[DFT (r2SCAN)] melt-quenched amorphous InGaZnO4 (quench rate 3 K/ps), Ga atom (bonded to 4 O; 3.83 Å from the defect) at an O vacancy with one H 3.4 Å away (charge -1; as H on metal; the missing O was bonded to 2 Ga and 2 Zn; the metals nearest to the vacant site are Zn at 1.3 Å, Zn at 1.6 Å, Ga at 2.3 Å, In at 2.8 Å and Ga at 3.2 Å) (remark: not checked against measurements; a learned potential made the glass; it may ionize in a larger cell; metals trap two of the electrons, and in HSE06 such forms are almost never as stable as charge +1; without the cell's charged background, about 0.2 eV higher per unit of positive charge; with the core hole its sign may differ): initial-state chemical shift of the Ga 1s binding energy from its mean in the defect-free film = -0.22 eV, initial-state ΔBE(Ga 1s) vs. the same atom without the defect = -0.10 eV
[DFT (r2SCAN)] amorphous In-Ga-Zn oxide (In:Ga:Zn = 3:2:1), Ga atom (bonded to 4 O; 3.69 Å from the defect) at an O vacancy holding one H (charge -1; as H on metal; the missing O was bonded to 2 In and 2 Ga; nearest metals Ga at 1.6 Å, Ga at 1.7 Å, In at 2.5 Å, In at 2.9 Å and In at 3.5 Å) (remark: not checked against measurements; a learned potential made the glass; metals trap two of the electrons, and in HSE06 such forms are almost never as stable as charge +1; includes a lasting rearrangement of the glass; without the cell's charged background, about 0.2 eV higher per unit of positive charge; with the core hole its sign may differ): initial-state chemical shift of the Ga 1s binding energy from its mean in the defect-free film = 0.28 eV, initial-state ΔBE(Ga 1s) vs. the same atom without the defect = 0.06 eV
[DFT (r2SCAN)] amorphous Ga-Zn mixed oxide with a molar Ga-to-Zn ratio of 2:1, Ga atom (bonded to 4 O; 2.44 Å from the defect) at interstitial H (charge -1; as a hydroxyl; nearest metals Ga at 2.4 Å, Ga at 2.4 Å, Ga at 2.6 Å, Ga at 2.9 Å and Ga at 3.0 Å) (remark: not checked against measurements; a learned potential made the glass; metals trap two of the electrons; includes a lasting rearrangement of the glass; without the cell's charged background, about 0.2 eV higher per unit of positive charge; with the core hole its sign may differ): initial-state chemical shift of the Ga 1s binding energy from its mean in the defect-free film = 0.14 eV, initial-state ΔBE(Ga 1s) vs. the same atom without the defect = 0.11 eV
[DFT (r2SCAN)] amorphous In-Ga mixed oxide with a molar In-to-Ga ratio of 1:1, Ga atom (bonded to 4 O; to 5 O without the defect; 2.28 Å from the defect) at an O vacancy holding two H (charge +2; as one H on metal and a hydroxyl; the missing O was bonded to 2 In and 2 Ga; nearest metals Ga at 2.0 Å, In at 2.3 Å, Ga at 2.3 Å, In at 3.0 Å and In at 3.3 Å) (remark: not checked against measurements; a learned potential made the glass; without the cell's charged background, about 0.2 eV higher per unit of positive charge; with the core hole its sign may differ): initial-state chemical shift of the Ga 1s binding energy from its mean in the defect-free film = 0.36 eV, initial-state ΔBE(Ga 1s) vs. the same atom without the defect = 0.27 eV